First-principles data

[ωB97X-D3(BJ)] gas-phase adduct of Mo(CH3O)Cl4 with CH3OH preceding protonolysis to Mo(CH3O)2Cl3 and HCl, doublet state: Mo-Cl bond length (bond that breaks during the reaction) = 2.34 angstrom, Mayer bond order (MBO) of the Mo–Cl bond cleaved during the reaction = 0.96, H-O bond length (bond that breaks during the reaction) = 0.97 angstrom, Mayer bond order (MBO) of the H–O bond cleaved during the reaction = 0.92, r(Mo–O) for the bond made in the reaction = 2.22 angstrom, Mayer bond order of the Mo–O bond formed in the reaction = 0.39
[ωB97X-D3(BJ)] the gas-phase insertion MoO2Cl2 + GeH2 → MoO2(GeH2Cl)Cl: Mo–Cl interatomic distance for the bond that reacts in the first reactant = 2.24 angstrom, Mayer bond order in reactant 1 of the Mo–Cl bond involved in the reaction = 1.00, net charge on the Mo atom in reactant 1 by Hirshfeld partitioning = 0.89 e